(11-20) SrRhO6At surface (space group P312, #149), 5.4 Å film | r²SCAN | calculated E_g (direct) 0.968 eV
Sc4BiTe2S (space group Pmmm, #47) | PET-OMat-S (machine-learned potential) | volume per atom 24 A^3/atom